Crystal	Case	measured	Method	Remark	Electron effective mass [electron masses]
zinc-blende GaP	-0.75% equibiaxial strain in (001)	GaP (F-43m): electron mass = 0.25 m_e (n-type, cyclotron mass, B along [100], pulsed-field cyclotron resonance)	GGA-PBE	doubtful	0.10